According to PBE+D3(BJ), CuBr-IV (+1.5% biaxial strain in the (001) plane) (remark: doubtful: the cell may not be fully relaxed) has an E_strain of 0.489 meV per atom and an average in-plane stress (σxx + σyy)/2 (tensile > 0) of 0.906 GPa.
At the DFT (PBE) level, wurtzite InN (space group P63mc, no. 186) shows a lowest ω_opt(Γ) (< 0 if imaginary) of 83.88 cm^-1.
According to PET-OMat-S+D3(BJ) (machine-learned potential), indium gallium phosphide (In5GaP6) (space group P-4m2, no. 115) (+2% uniaxial strain along [001], other dimensions held) has an E_strain of 2.903 meV per atom and a uniaxial tensile stress (negative in compression) of 1.885 GPa.
At the DFT (PBE) level, bcc Mo shows a lattice parameter a of 3.159 Å, a crystallographic density Dx of 10.11 g cm⁻³, an average nearest-neighbor distance of 2.736 Å, a minimum distance from Mo to its nearest neighbors of 2.736 Å and a d_max from Mo to its first coordination shell of 2.736 Å. As measured, it has a = 3.147 Å (bcc, high-purity compact metal) and a density of 10.2 g/cm³ (bc cubic, 293 K).
At the DFT (LDA) level, GeSi2O6 (space group C222, no. 21) shows an effective mass of electrons of 0.78 mₑ.
At the RPBE level, intermetallic Sr2Ag5Zn5 (space group P6mm, no. 183) (remark: doubtful: it includes the strain energy of another functional's geometry) shows an E_form of -0.19 eV per atom.
According to CHGNet 0.3.0 (machine-learned potential), niobium tantalum oxide (NbTa2O6) (space group P-3m1, no. 164) (-2.4% biaxial strain in the (0001) plane) has a lowest ω_opt(Γ) (< 0 if imaginary) of 73.64 cm^-1.
According to DFT (r2SCAN), indium gallium aluminum phosphide (In3Ga2AlP6) (space group Cm, no. 8) (on the lattice of In3Ga2AlAs6) has a mh* (harmonic average over directions) of 0.160 mₑ.